Formula & Symmetry & Functional & Lowest optical phonon at the zone centre (negative if imaginary) [cm⁻¹] \\
\hline
SrCo2P2 & No. 154 & r2SCAN & 118.3 \\